First-principles data

a learned potential gives (SiO₂)₀.₆₄₅(La₂O₃)₀.₂₄₅(Al₂O₃)₀.₀₄₅(TiO₂)₀.₀₆₅ glass a specific mass of 4.066 g/cc, a number density of atoms of 68.286 atoms/nm³ and an average cation CN of 5.285.

r²SCAN+rVV10 gives SiO₀.₃₉₆N₁.₀₇ glass (remark: a learned potential made the glass) a specific mass of 2.89 g/cc.

r²SCAN+rVV10 predicts that amorphous Sn15Te78Se7 (remark: a learned potential made the glass) has a harmonic vibrational heat capacity per unit mass at 100 K of 0.173 kJ/(kg K), a harmonic vibrational heat capacity per unit mass at 150 K of 0.188 kJ/(kg K), a harmonic vibrational heat capacity per unit mass at 200 K of 0.194 kJ/(kg K), a harmonic vibrational heat capacity per unit mass at 250 K of 0.197 kJ/(kg K), a harmonic vibrational heat capacity per unit mass at 300 K of 0.199 kJ/(kg K) and a harmonic vibrational heat capacity per unit mass at 400 K of 0.201 kJ/(kg K).

r²SCAN+D3 gives amorphous Sb24Ge21Si13Te42 (remark: a learned potential made the glass) a formation energy per atom of 0.065 eV per atom.